First-principles data

Formula  Space group  Functional  Result
monoclinic LaCaC4  C2/m, monoclinic  r2SCAN  field gradient Vzz (Ca) -4.96 ×10²¹ V/m²; field gradient's asymmetry (Ca) 0.05; quadrupole coupling size (Ca) 4.89 MHz; highest NQR line (Ca) 1.05 MHz; field gradient Vzz (La) -13.1 ×10²¹ V/m²; field gradient's asymmetry (La) 0.01
tetragonal Ga4Rh3NiCa2  P-4m2, tetragonal  r2SCAN  field gradient Vzz (Ca) 0.92 ×10²¹ V/m²; field gradient's asymmetry (Ca) 0.39; quadrupole coupling size (Ca) 0.904 MHz; highest NQR line (Ca) 0.191 MHz; field gradient Vzz (Ni) 1.33 ×10²¹ V/m²; field gradient's asymmetry (Ni) 0.00
monoclinic Rh2MgY2  C2/c, monoclinic  r2SCAN  field gradient Vzz (Y) 5.30 ×10²¹ V/m²; field gradient's asymmetry (Y) 0.77; field gradient Vzz (Mg) -2.29 ×10²¹ V/m²; field gradient's asymmetry (Mg) 0.25; quadrupole coupling size (Mg) 11.0 MHz; highest NQR line (Mg) 3.26 MHz
orthorhombic BiSnCa4H  Cmcm, orthorhombic  r²SCAN+rVV10  field gradient Vzz (Sn) -4.87 ×10²¹ V/m²; field gradient's asymmetry (Sn) 0.67; field gradient Vzz (Bi) 4.72 ×10²¹ V/m²; field gradient's asymmetry (Bi) 0.87; quadrupole coupling size (Bi) 48.1 MHz; highest NQR line (Bi) 7.50 MHz
orthorhombic LaSiF  Cmcm, orthorhombic  r2SCAN  field gradient Vzz (La) -2.03 ×10²¹ V/m²; field gradient's asymmetry (La) 0.09; quadrupole coupling size (La) 10.1 MHz; highest NQR line (La) 2.17 MHz; field gradient Vzz (Si) 2.10 ×10²¹ V/m²; field gradient's asymmetry (Si) 0.42
rhombohedral Sn3MnK2O8  R3m, rhombohedral  r²SCAN+U  field gradient Vzz (Mn) 6.14 ×10²¹ V/m²; field gradient's asymmetry (Mn) 0.00; quadrupole coupling size (Mn) 49.0 MHz; highest NQR line (Mn) 14.7 MHz; field gradient Vzz (Sn) 11.9 ×10²¹ V/m²; field gradient's asymmetry (Sn) 0.06
tetragonal GaIn4I5  I4/m, tetragonal  r²SCAN+rVV10  field gradient Vzz (In) 0.68 ×10²¹ V/m²; field gradient's asymmetry (In) 0.64; quadrupole coupling size (In) 12.7 MHz; highest NQR line (In) 2.05 MHz; field gradient Vzz (Ga) 1.75 ×10²¹ V/m²; field gradient's asymmetry (Ga) 0.00
BaMn2FeSi2O9  C2  r²SCAN+U  field gradient Vzz (Ba) -9.30 ×10²¹ V/m²; field gradient's asymmetry (Ba) 0.32; quadrupole coupling size (Ba) 53.1 MHz; highest NQR line (Ba) 27.0 MHz; field gradient Vzz (Fe) -1.40 ×10²¹ V/m²; field gradient's asymmetry (Fe) 0.43